[ωB97X-D3(BJ)] pre-reaction complex of the gas-phase reaction HF + Si(OH)(OSiH3)3 → H2O + SiF(OSiH3)3, singlet; second reactant: a molecular model of a lone silanol; surface modeled: silica: hydrogen–fluorine distance for the bond that the reaction cleaves = 0.95 Å, Mayer bond order of the reaction's scissile H–F bond = 0.89, silicon–oxygen distance for the bond that the reaction cleaves = 1.66 Å, Mayer bond order of the reaction's scissile Si–O bond = 1.18, d(H–O) for the bond formed by the reaction = 1.68 Å, Mayer bond order (MBO) of the H–O bond created during the reaction = 0.09